Formula  Symmetry  Case  Method  ΔE_H* (anion site) [eV]
dysprosium orthoferrite (DyFeO3)  Pnma, orthorhombic  (100) slab, on: anion  r2SCAN meta-GGA  -0.44